Calculated properties

wurtzite CuH; DFT (PBEsol); polycrystalline shear wave velocity: 2.233 km/s; Debye temperature derived from elastic moduli: 379.4 K
Sr2BiNbO6 [I4/m]; HSE06@PBE; calculated Eg (direct): 3.452 eV
CrNb3C2N2 [P-6m2]; DFT-LDA (remark: not the ground state); magnetization M: 0.20 μ_B/atom
Mn5Pt3Ni2 [P4/mmm]; PET-OMat-S (machine-learned potential) (remark: without LO-TO splitting); highest optical phonon frequency at Γ: 245 cm-1
rock-salt LaTe [Fm-3m]; DFT (PBEsol); density of states within about 0.2 eV of the Fermi energy: 0.679 states/eV per atom; mean carrier speed at the Fermi energy: 6.551 10⁵ m/s
GeSiO4 [Cmmm]; DFT-LDA; ΔHf: -2.59 eV/atom
TiSnS4 [P-3m1], +1.6% biaxial strain in the (0001) plane; SevenNet-0+D3(BJ) (machine-learned potential) (remark: without LO-TO splitting); highest optical phonon frequency at Γ: 323 cm-1
ordered In0.5Ga0.5S [Pmn21]; PET-OMAD-S (machine-learned potential); atomic volume: 21.5 Å^3/atom
Ba3PbF8 [Pm-3m]; SevenNet-0 (machine-learned potential); ΔHf: -3.50 eV/atom
MnTe [P63/mmc], +1.5% biaxial strain in the (11-20) plane; DFT (PBEsol); magnetization M: 0.00 μ_B/atom
Ge2GaSbTe5 [Cm]; PET-OMat-S (machine-learned potential) (remark: without LO-TO splitting); highest optical phonon frequency at Γ: 201 cm-1
PtCo5Si3 [Amm2]; DFT (PBEsol); mass per unit volume: 9.142 g/cm^3; average nearest-neighbour interatomic distance: 2.247 Å; a: 3.443 Å; lattice constant b: 9.941 Å; cell parameter along the c axis: 6.094 Å; first-shell ⟨d⟩ at the Co site: 2.519 Å